Simulation summary

Si(001)-2×1 with H termination, reaction GeCl2(g) + H* → GeHCl2* (insertion in a surface bond) at a surface Si atom, slab area 2.36 nm² per cell by HSE06-D3(BJ)//r²SCAN+rVV10 with a CCSD(T) cluster correction (remark: not checked against measurements) -> adsorption energy before reaction (negative if bound) -0.59 eV, reaction energy (from the separated reactants to the product) -1.05 eV
a-SiO₂ with F at an areal density of 4.1 × 10¹⁴ cm⁻², etch step (*O)2SiF2 + CF2(g) → (*O)SiF2-CF2-*O (CF2 inserting into the Si-O back bond), starting coordination of one Si at the site: 2 F at 1.56, 1.58 Å + 2 O at 1.60, 1.61 Å, scissile bond 1.61 Å, A_cell = 1.45 nm² by r²SCAN+rVV10 (remark: not checked against measurements; one patch of a glass that a learned potential made; one site of one small amorphous model; the surface is metastable, as it has a lower form) -> adsorption energy before reaction (negative if bound) -0.32 eV, reaction energy (from the separated reactants to the product) -0.75 eV, reaction energy (from the separated reactants to the product, at the best site found) -0.91 eV